compound	symmetry	theory	wavenumber of the lowest-lying optical phonon at the Brillouin zone centre (negative if imaginary) [cm^-1]
Ti4CN3	P4/mmm, no. 123	PET-OMat-S (machine-learned potential)	196.8